1. a free-standing (110) film of 5 cation layers cut from rock salt (Fm-3m) MgO, bare: r2SCAN+rVV10 (remark: not checked against measurements) surface excess stress parallel to the cell edge of length 2.96 Å (positive values indicate tension) -4.59 N/m, surface stress in the in-plane direction orthogonal to the 2.96 Å edge of the surface cell (positive values tensile) 7.09 N/m, absolute value of the shear surface stress τ_xy with x parallel to the 2.96 Å lattice vector 0.00 N/m